{"compound": "reaction SiH3SiH2* → SiH3* + SiH2* on Ru/Si-terminated CsCl-type RuSi(110) precovered with 8.2 Si per nm²", "system": "slab area 0.97 × 10⁻¹⁴ cm² per cell", "method": "r²SCAN+rVV10//rev-vdW-DF2", "remark": "the same calculation in rev-vdW-DF2 missed its lab check on clean surfaces' barriers; a pose with a barely broken bond is lower; an adsorbed state may be short-lived", "reverse activation barrier from the separately adsorbed products [eV]": 1.24}
{"compound": "elementary step SiH4* → SiH3* + H* on CoSi(100) (Co/Si termination, Si precoverage 13.7 nm⁻²)", "system": "slab area 1.17 × 10⁻¹⁴ cm² per cell", "method": "RPBE//rev-vdW-DF2", "reverse activation barrier from the separately adsorbed products [eV]": 2.10, "energy of the transition state relative to the gas-phase reactant [eV]": 1.03}
{"compound": "the reaction SiHCl3* → SiHCl2* + Cl* on Ni-terminated δ-Ni2Si(100) (axes b < a < c) precovered with 5.7 CO per nm²", "system": "1.05 nm² cell", "method": "r²SCAN+rVV10//rev-vdW-DF2", "remark": "the same calculation in rev-vdW-DF2 missed its lab check on clean surfaces' barriers; the layer rearranges into a higher form than its reference, and a lower one may exist; the saddle has no imaginary mode on a rigid slab; the barrier may be too low, as DFT didn't follow the whole path", "reverse activation barrier from the separately adsorbed products [eV]": 1.26}
{"compound": "SiH3CH3(ads) → SiH2CH3(ads) + H(ads) on Si-terminated NbSi2(10-12), CH3-precovered at 7.8 nm⁻²", "system": "slab area 1.53 × 10⁻¹⁴ cm² per cell", "method": "optB88-vdW//rev-vdW-DF2", "remark": "the same calculation in rev-vdW-DF2 missed its lab check on clean surfaces' barriers; the surface itself rearranges; the layer rearranges into a higher form than its reference, and a lower one may exist; an adsorbed state may be short-lived; the barrier may be far too high, as the path may not begin at the reactant's lowest pose; may include a further rebuilding of the surface", "reverse activation barrier from the separately adsorbed products [eV]": 0.54}
{"compound": "bond scission in MoOCl* yielding MoO* + Cl* on Si-terminated Mo3Si(110) after adsorption of an additional 14.8 Si atoms nm⁻²", "system": "slab area 1.35 × 10⁻¹⁴ cm² per cell", "method": "r²SCAN+rVV10//rev-vdW-DF2", "remark": "the same calculation in rev-vdW-DF2 missed its lab check on clean surfaces' barriers; the surface itself rearranges; an adsorbed state may be short-lived; the layer rearranges into a higher form than its reference, and a lower one may exist; the layer has a lower arrangement that the search missed", "reverse activation barrier from the separately adsorbed products [eV]": 0.09}
{"compound": "the reaction SiH2I2* → SiH2I* + I* on Si-terminated PtSi(011) (axes b < a < c) precovered with 17.7 Pt per nm²", "system": "1.58 nm² cell", "method": "rev-vdW-DF2", "remark": "this method missed its lab check on clean surfaces' barriers; the surface itself rearranges; an adsorbed state may be short-lived; the saddle is mainly another motion than the bond's breaking; further bonds break past the saddle", "reverse activation barrier from the separately adsorbed products [eV]": 1.71}
{"compound": "the reaction HCHO* → CH2* + O* on Ir(111) precovered with 1.9 (MeCp) per nm²", "system": "1.61 nm² cell", "method": "rev-vdW-DF2", "remark": "this method missed its lab check on clean surfaces' barriers; an adsorbed state may be short-lived", "reverse activation barrier from the separately adsorbed products [eV]": 1.17}
{"compound": "reaction HCOOH* → HCO* + OH* on Mo(321) precovered with 2.4 (Cp) per nm²", "system": "slab area 1.67 × 10⁻¹⁴ cm² per cell", "method": "optB88-vdW//rev-vdW-DF2", "remark": "the same calculation in rev-vdW-DF2 missed its lab check on clean surfaces' barriers; the layer rearranges into a lower form than its reference; the layer has a lower arrangement that the search missed", "reverse activation barrier from the separately adsorbed products [eV]": 1.67}